crystal & symmetry & case & method & result \\
\hline
2H delafossite copper aluminum dioxide & - & -3.6% isotropic strain within the (11$\bar{2}$0) plane & PBEsol+DMFT & largest persistent d-electron local moment in the paramagnet 0.006 Bohr magnetons; largest equal-time local magnetic moment of any d shell 0.388 Bohr magnetons \\
Au$_3$NbS$_3$Te & R3m, No. 160 & - & PBEsol+DMFT & largest persistent d-electron local moment in the paramagnet 0.036 Bohr magnetons; largest equal-time local magnetic moment of any d shell 1.682 Bohr magnetons \\
B$_3$N$_4$Ti & Pm, No. 6 & - & PBEsol+DMFT & largest persistent d-electron local moment in the paramagnet 0.215 Bohr magnetons; largest equal-time local magnetic moment of any d shell 1.425 Bohr magnetons; quasiparticle mass renormalisation 1.277 \\
GeNi$_7$ & Fm$\bar{3}$m, No. 225 & +3.6% isotropic strain within the (001) plane & PBEsol+DMFT & largest persistent d-electron local moment in the paramagnet 0.309 Bohr magnetons; largest equal-time local magnetic moment of any d shell 1.045 Bohr magnetons; quasiparticle mass renormalisation 2.045 \\
PtRhYZn & F$\bar{4}$3m, No. 216 & - & PBEsol+DMFT & largest persistent d-electron local moment in the paramagnet 0.085 Bohr magnetons; largest equal-time local magnetic moment of any d shell 1.119 Bohr magnetons; quasiparticle mass renormalisation 1.073 \\
NbPSe & Immm & - & PBEsol+DMFT & largest persistent d-electron local moment in the paramagnet 0.065 Bohr magnetons; largest equal-time local magnetic moment of any d shell 1.680 Bohr magnetons; quasiparticle mass renormalisation 1.071 \\
inverse perovskite CInTi$_3$ & - & - & PBEsol+DMFT & largest persistent d-electron local moment in the paramagnet 0.168 Bohr magnetons; largest equal-time local magnetic moment of any d shell 1.617 Bohr magnetons; quasiparticle mass renormalisation 1.274 \\
N$_2$NbZr & P4/mmm, No. 123 & - & PBEsol+DMFT & largest persistent d-electron local moment in the paramagnet 0.142 Bohr magnetons; largest equal-time local magnetic moment of any d shell 1.607 Bohr magnetons; quasiparticle mass renormalisation 1.107 \\
CoIr$_3$Nb$_2$ & R$\bar{3}$m, No. 166 & - & PBEsol+DMFT & largest persistent d-electron local moment in the paramagnet 0.456 Bohr magnetons; largest equal-time local magnetic moment of any d shell 1.748 Bohr magnetons; quasiparticle mass renormalisation 1.255 \\
manganous oxide & R3m, No. 160 & - & PBEsol+DMFT & largest persistent d-electron local moment in the paramagnet 4.770 Bohr magnetons; largest equal-time local magnetic moment of any d shell 4.794 Bohr magnetons \\
Ag$_2$RuZr & P4/mmm, No. 123 & - & PBEsol+DMFT & largest persistent d-electron local moment in the paramagnet 0.019 Bohr magnetons; largest equal-time local magnetic moment of any d shell 1.464 Bohr magnetons; quasiparticle mass renormalisation 1.033 \\
CrWZr$_4$ & P4/mmm, No. 123 & - & PBEsol+DMFT & largest persistent d-electron local moment in the paramagnet 3.159 Bohr magnetons; largest equal-time local magnetic moment of any d shell 3.495 Bohr magnetons \\